Task: estimate the r2SCAN+rVV10 result for the (1̄21) surface of Cs(C₂HO₄)(C₂H₂O₄)·2H₂O (No. 2) (outermost layer O, subsurface O and H, from the bulk band edges).
Answer: conduction band minimum below the vacuum level 3.38 eV

Task: estimate the DFT-HSE06 result for the (001) surface of LiYSiO₄ (No. 14) (outermost layer O, subsurface O and Li, from the bulk band edges).
Answer: conduction band minimum below the vacuum level 1.70 eV

Task: estimate the DFT-HSE06 result for the (331̄) surface of CdZn₂O₃ (No. 9) (outermost layer O, subsurface CdZn₂O, from the bulk band edges).
Answer: conduction band minimum below the vacuum level 5.05 eV

Q: What does r2SCAN+rVV10 give for the (0001) surface of CsAu₃Se₂ (No. 164) (outermost layer half a plane of Cs, subsurface Se, from the bulk band edges)?
A: The conduction band minimum below the vacuum level is 2.02 eV.

Q: What does DFT-HSE06 give for the (101̄) surface of CsVF₄ (No. 13) (outermost layer Cs₂F₂, subsurface 3 F, from the bulk band edges)?
A: The conduction band minimum below the vacuum level is 1.26 eV.

Q: What does DFT-r2SCAN give for the (102) surface of NbVO5 (P4/nmm) (ending in O (out of VO3) over O, half a plane of O, Nb, VO3, O, VO2 (out of VO3) and Nb, from the bulk band edges)?
A: The conduction band minimum below the vacuum level is 6.76 eV.

Task: estimate the DFT-HSE06 result for the (101̄4) surface of 57R-SiC (outermost layer Si (out of Si₂C), subsurface half a plane of C, Si (out of SiC₂), C, half a plane of Si₄C₄, Si, SiC, C (out of SiC), Si (out of SiC), C, Si₃C₄ (out of Si₄C₄) and Si, from the bulk band edges).
Answer: conduction band minimum below the vacuum level 3.26 eV
Experiment gives SiC (4H, P63mc) an electron affinity of 3.7 eV (approximate).

Q: What does DFT-HSE06 give for the (100) surface of Zn₂VO(PO₄)₂ (No. 108) (outermost layer half a plane of VO, subsurface O, from the bulk band edges)?
A: The conduction band minimum below the vacuum level is 3.49 eV.

Q: What does r2SCAN+U give for the (010) surface of CaMoO₃ (No. 14) (outermost layer 2 O, subsurface O, from the bulk band edges)?
A: The conduction band minimum below the vacuum level is 2.88 eV.

Task: estimate the DFT-HSE06 result for the (100) surface of SrO₂ (No. 62) (outermost layer SrO₂, subsurface SrO₂, from the bulk band edges).
Answer: conduction band minimum below the vacuum level 0.54 eV

Task: estimate the DFT-r2SCAN result for the (101) surface of scheelite-type BaWO4 (I41/a) (ending in Ba over O, from the bulk band edges).
Answer: conduction band minimum below the vacuum level 0.65 eV

Q: What does DFT-HSE06 give for the (111) surface of Cu₂ZnSiSe₂S₂ (No. 42) (outermost layer half a plane of Zn, subsurface Se, from the bulk band edges)?
A: The conduction band minimum below the vacuum level is 3.23 eV.

Q: What does r2SCAN+rVV10 give for the (101̄0) surface of CH₃O₃PPb (No. 148) (outermost layer H (out of H₂O), subsurface H, HC (out of H₃CPO), H, H, CO, O (out of HO), H₂P (out of H₂CP), Pb, O, HO (out of H₂O) and CO, from the bulk band edges)?
A: The conduction band minimum below the vacuum level is 1.72 eV.

Task: estimate the DFT-r2SCAN result for the (001) surface of LuMoO₄Br (No. 2) (outermost layer O, subsurface Br and Mo, from the bulk band edges).
Answer: conduction band minimum below the vacuum level 5.65 eV

Q: What does DFT-HSE06 give for the (311) surface of Lu2ZnO4 (C2/m) (ending in ZnO (out of ZnO4) over 3 O (out of ZnO4) and 2 Lu, from the bulk band edges)?
A: The conduction band minimum below the vacuum level is 2.35 eV.

Q: What does DFT-HSE06 give for the (110) surface of Sr3Fe2O8 (C2/m) (ending in half a plane of Sr over Sr and O, from the bulk band edges)?
A: The conduction band minimum below the vacuum level is 3.05 eV.

Task: estimate the r2SCAN+rVV10 result for the (101̄0) surface of K₆Na₃AlSb₄ (No. 194) (outermost layer Na, subsurface Al, from the bulk band edges).
Answer: conduction band minimum below the vacuum level 1.72 eV

Q: What does DFT-HSE06 give for the (11-20) surface of Ba3YScS6 (R-3c) (ending in 2 Ba over 2 S, from the bulk band edges)?
A: The conduction band minimum below the vacuum level is 1.58 eV.

Q: What does DFT-HSE06 give for the (110) surface of BaGa₂B₂O₇ (No. 63) (outermost layer O, subsurface GaO₂, from the bulk band edges)?
A: The conduction band minimum below the vacuum level is 1.64 eV.

Task: estimate the DFT-HSE06 result for the (100) surface of RbGd2CuS4 (Cmcm) (ending in RbGd2CuS4 over RbGd2CuS4, from the bulk band edges).
Answer: conduction band minimum below the vacuum level 2.97 eV

Q: What does DFT-HSE06 give for the (001) surface of Cd2Ge2AsP3 (C2) (ending in half a plane of As over Cd, from the bulk band edges)?
A: The conduction band minimum below the vacuum level is 3.53 eV.

Q: What does DFT-r2SCAN give for the (11̄0) surface of MgSnF₄ (No. 2) (outermost layer half a plane of Sn₂F₂, subsurface F, from the bulk band edges)?
A: The conduction band minimum below the vacuum level is 2.29 eV.

Task: estimate the DFT-r2SCAN result for the (102) surface of Ag₂InGaS₄ (No. 82) (outermost layer S, subsurface Ag₂InGaS₃, from the bulk band edges).
Answer: conduction band minimum below the vacuum level 4.83 eV

Q: What does DFT-HSE06 give for the (011̄) surface of Sr₂Sc₂(B₂O₅)(BO₃)₂ (No. 2) (outermost layer Sr, subsurface O, from the bulk band edges)?
A: The conduction band minimum below the vacuum level is -0.08 eV.

Q: What does DFT-HSE06 give for the (011) surface of ZnGeAsP (No. 24) (outermost layer half a plane of As, subsurface Zn, from the bulk band edges)?
A: The conduction band minimum below the vacuum level is 3.23 eV.

Q: What does r2SCAN+rVV10 give for the (011̄2) surface of Cs₃Tl₂Cl₉ (No. 167) (outermost layer half a plane of Cl, subsurface Cs, from the bulk band edges)?
A: The conduction band minimum below the vacuum level is 4.93 eV.

Task: estimate the DFT-r2SCAN result for the (101̄) surface of Sr₂RhSbO₆ (No. 14) (outermost layer 2 O, subsurface O, from the bulk band edges).
Answer: conduction band minimum below the vacuum level 4.12 eV

Task: estimate the DFT-r2SCAN result for the (100) surface of SrCu2S2 (Pnma) (ending in S over 2 Sr, from the bulk band edges).
Answer: conduction band minimum below the vacuum level 2.40 eV

Q: What does DFT-HSE06 give for the (021) surface of CoPt₃O₆ (No. 65) (outermost layer 2 O, subsurface O, from the bulk band edges)?
A: The conduction band minimum below the vacuum level is 4.65 eV.

Q: What does DFT-r2SCAN give for the (010) surface of Gd₂Ge₂O₇ (No. 12) (outermost layer Gd, subsurface 2 O, from the bulk band edges)?
A: The conduction band minimum below the vacuum level is 1.09 eV.

Q: What does DFT-HSE06 give for the (102) surface of chalcopyrite AgAlSe2 (I-42d) (ending in Se over Ag2Al2Se2, from the bulk band edges)?
A: The conduction band minimum below the vacuum level is 4.12 eV.

Q: What does DFT-r2SCAN give for the (100) surface of Ba3ZnON2 (P4/mmm) (ending in half a plane of Ba2O over BaZnN2, from the bulk band edges) (remark: The ionisation energy lies outside the usual range, so it may be wrong)?
A: The conduction band minimum below the vacuum level is 0.79 eV.